crystal & system & theory & remark & final-state energy on the reaction path, measured from the unreacted neutral site and isolated H$_2$ [eV] \\
\hline
oxygen vacancy (V_O) in the vicinity of the β-Ga$_2$O$_3$($\bar{2}$01)/amorphous Al$_2$O$_3$ interface & 3.1 Å into the amorphous Al2O3 from interface 1, total charge 0, reaction: the O vacancy + H2 → 2 H on its cations & HISS & one path at one site in one model; not checked against measurements & -1.05 \\
V_O near the a-Al$_2$O$_3$/a-In$_3$GaZn$_2$O$_8$ interface & 2.1 Å into the amorphous Al2O3 from interface 2, total charge 0, reaction: the O vacancy + H2 → 2 H on its cations & HSE06 & one path at one site in one model; may include a change elsewhere in the stack; not checked against measurements & -0.33 \\
V_O near the a-HfO$_2$/a-InGa$_3$Zn$_2$O$_8$ interface & 0.7 Å into the amorphous InGa3Zn2O8 from interface 1, total charge 0, reaction: the O vacancy + H2 → 2 H on its cations & r2SCAN & one path at one site in one model; an end point may not be fully relaxed; the products have a lower arrangement; not checked against measurements & 1.29 \\